DFT results

[GGA-PBEsol] cubic HfN [Fm-3m, no. 225], randomly distributed substitutional B on N sites, defect-to-lattice-site ratio 12.0:100, corresponding to 24% of the nitrogen positions: density of states at the Fermi level = 0.25 states/(eV atom)
[GGA-PBEsol] WC [P-6m2], randomly placed O atoms on C sites, 2.9 per 100 lattice sites, or 6% of the C sites: density of states at the Fermi level = 0.090 states/(eV atom)
[r2SCAN on PBEsol geometries] cubic Ta [Im-3m, no. 229], random distribution of interstitial oxygen, defect-to-lattice-site ratio 3.0:100: density of states at the Fermi level = 1.1 states/(eV atom)
[r2SCAN on PBEsol geometries] tetragonal WSi2 [I4/mmm, no. 139], vacancies created by randomly removing Si atoms, defect-to-lattice-site ratio 12.2:100, corresponding to 18% of the silicon positions (remark: a cell changed shape, which a film might not allow): density of states at the Fermi level = 0.43 states/(eV atom)
[PBEsol on rescaled r2SCAN geometries] hexagonal Os [P6_3/mmc, no. 194], freestanding (10-10) thin film (t = 1.19 nm), 10 atomic layers, Os termination top and bottom, bulk-truncated d12 = 0.79 Å (remark: functionals differ widely on its moments): density of states at the Fermi level = 0.949 states/(eV atom)
[RPBE on rescaled r2SCAN geometries] tetragonal TiAl [P4/mmm, no. 123], free-standing [001] NW (diameter 0.95 nm), indices of the four-atom cell, 18 atoms per repeat, as Al9Ti9 (remark: another spin state competes): density of states at the Fermi level = 0.809 states/(eV atom)
[RPBE on rescaled r2SCAN geometries] cubic NiAl [Pm-3m, no. 221], free-standing [110] NW (diameter 0.86 nm), 20 atoms/cell, cell formula Al10Ni10: density of states at the Fermi level = 0.656 states/(eV atom)
[r2SCAN on PBEsol geometries] cubic CoSi2 [Fm-3m, no. 225], randomly distributed substitutional Ge on Si sites, defect-to-lattice-site ratio 2.9:100, corresponding to 4% of the silicon positions: density of states at the Fermi level = 0.30 states/(eV atom)
[r2SCAN on PBEsol geometries] hexagonal VSi2 [P6_222, no. 180], V randomly substituted for Si, defect-to-lattice-site ratio 5.8:100, corresponding to 9% of the silicon positions: density of states at the Fermi level = 0.50 states/(eV atom)
[RPBE on rescaled r2SCAN geometries] Mo [Im-3m], free-standing 0.18 nm thick (111) film, 2 atomic layers: smeared DOS at EF (Fermi level inside the gap) = 0.000 states/(eV atom)
[PBEsol + non-self-consistent spin-orbit coupling on rescaled r2SCAN geometries] cubic W [Im-3m, no. 229], freestanding (111) thin film (t = 0.46 nm), 5-atomic-layer-thick film: density of states at the Fermi level = 0.627 states/(eV atom)
[PBEsol on rescaled r2SCAN geometries] orthorhombic NiSi [Pnma, no. 62], free-standing [010] NW (diameter 1.28 nm), 36 atoms/cell, cell formula Ni18Si18: density of states at the Fermi level = 0.448 states/(eV atom)
[GGA-PBEsol] cubic TaC [Fm-3m, no. 225], randomly distributed substitutional Ti on Ta sites, defect-to-lattice-site ratio 12.0:100, corresponding to 24% of the tantalum positions: density of states at the Fermi level = 0.28 states/(eV atom)
[RPBE on rescaled r2SCAN geometries] tetragonal MoSi2 [I4/mmm, no. 139], freestanding (110) thin film (t = 1.13 nm), thickness: 5 atomic layers, adsorbate: O (ordered, top side only), coverage: 5.6 atoms/nm²: density of states at the Fermi energy per conductor atom = 0.289 states/(eV atom)
[r2SCAN on PBEsol geometries] orthorhombic ScSi [Cmcm, no. 63], vacancies created by randomly removing Si atoms, defect-to-lattice-site ratio 6.2:100, corresponding to 12% of the silicon positions (remark: run without spin, though such a defect may be magnetic): density of states at the Fermi level = 0.57 states/(eV atom)
[r²SCAN] cubic Ag [Fm-3m, no. 225], freestanding (111) thin film (t = 0.71 nm), 3-atomic-layer-thick film: density of states at the Fermi level = 0.280 states/(eV atom)
[r²SCAN] MoP [P-6m2], free-standing 0.63 nm diameter [10-10] nanowire, 12 atoms per repeat, as Mo6P6 (remark: partly reconstructed from the ideal cut): density of states at the Fermi level = 0.326 states/(eV atom)
[LDA on PBEsol geometries] Pd2Al3 [P-3m1], randomly placed Pd atoms on Al sites, 6.0 per 100 lattice sites, or 10% of the Al sites: density of states at the Fermi level = 0.32 states/(eV atom)
[PBEsol on rescaled r2SCAN geometries] cubic Rh [Fm-3m, no. 225], freestanding (100) thin film (t = 0.76 nm), thickness: 4 atomic layers, adsorbate: N (ordered, top side only), coverage: 6.9 atoms/nm²: density of states at the Fermi energy per conductor atom = 1.44 states/(eV atom)
[r2SCAN on PBEsol geometries] amorphous Ir80B20, melt-quenched (remark: a learned potential made the glass): density of states at the Fermi level = 0.82 states/(eV atom)
[GGA-PBEsol] PtSi [Pnma], randomly placed Pt vacancies, 12.0 per 100 lattice sites, or 24% of the Pt sites (remark: the perfect host distorts too; a cell changed shape, which a film might not allow): density of states at the Fermi level = 0.26 states/(eV atom)
[r²SCAN] tetragonal NbAs [I4_1md, no. 109], freestanding (001) thin film (t = 1.18 nm), asymmetric slab of 8 atomic layers, ordered O adlayer (8.3 atoms/nm²) on the Nb-terminated top surface: density of states at the Fermi energy per conductor atom = 0.274 states/(eV atom)
[RPBE on rescaled r2SCAN geometries] cubic IrAl [Pm-3m, no. 221], freestanding (100) thin film (t = 0.45 nm), 3 atomic planes thick, aluminum outermost on each side: density of states at the Fermi level = 0.687 states/(eV atom)
[LDA on PBEsol geometries] TiSi2 [Fddd], randomly placed interstitial O atoms, 11.9 per 100 lattice sites (remark: the interstitials may not be on their most stable site; not fully relaxed): density of states at the Fermi level = 0.36 states/(eV atom)
[r²SCAN] cubic Cu [Fm-3m, no. 225], freestanding (110) thin film (t = 0.88 nm), 7-atomic-layer-thick film: density of states at the Fermi level = 0.292 states/(eV atom)
[PBEsol on rescaled r2SCAN geometries] cubic PtAl [P2_13, no. 198], free-standing [110] NW (diameter 0.8 nm), 24 atoms/cell, cell formula Al12Pt12: density of states at the Fermi level = 0.476 states/(eV atom)
[GGA-PBEsol] cubic TiN [Fm-3m, no. 225], randomly distributed substitutional Cl on N sites, defect-to-lattice-site ratio 12.0:100, corresponding to 24% of the nitrogen positions: density of states at the Fermi level = 0.51 states/(eV atom)
[r2SCAN on PBEsol geometries] TaN [Fm-3m], randomly placed Ta vacancies, 5.8 per 100 lattice sites, or 12% of the Ta sites (remark: the perfect host distorts too): density of states at the Fermi level = 0.27 states/(eV atom)
[GGA-PBEsol] cubic CoAl [Pm-3m, no. 221], freestanding (111) thin film (t = 3.02 nm), 37 atomic planes thick, aluminum outermost on each side: density of states at the Fermi level = 0.374 states/(eV atom)
[GGA-PBEsol] tetragonal CuAl2 [I4/mcm, no. 140], randomly distributed substitutional Cu on Al sites, defect-to-lattice-site ratio 11.9:100, corresponding to 18% of the aluminum positions (remark: the lattice partly rebuilt itself on relaxing; a cell changed shape, which a film might not allow): density of states at the Fermi level = 0.33 states/(eV atom)
[r2SCAN on PBEsol geometries] Ru2Al3 [I4/mmm], randomly placed interstitial O atoms, 12.0 per 100 lattice sites (remark: a cell changed shape, which a film might not allow): density of states at the Fermi level = 0.26 states/(eV atom)
[PBEsol + non-self-consistent spin-orbit coupling on rescaled r2SCAN geometries] cubic Nb [Im-3m, no. 229], free-standing [110] NW (diameter 1.09 nm), 24 atoms per unit cell (remark: functionals differ widely on its moments): density of states at the Fermi level = 0.903 states/(eV atom)